Calculated properties

PET-MAD-S 1.6 (machine-learned potential) predicts that ZrNbCN in R3m, #160 has a volume of 11.8 Å³/atom.